Simulation summary

crystal  space group  method  result
TaZrTe4  P2/m  PBE+D3(BJ)  crystal density 8.120 g/cc; mean distance to the closest neighbouring atom 2.817 Å; a 6.502 Å; lattice parameter b 3.751 Å; c-axis length 6.562 Å; β angle of the conventional unit cell 90.11 °
YTiZr2  P3m1, #156  DFT (PBE)  crystal density 5.588 g/cc; mean distance to the closest neighbouring atom 3.080 Å; a 3.256 Å; c-axis length 31.00 Å; ⟨dNN⟩ (Ti site, 12-fold coordination) 3.130 Å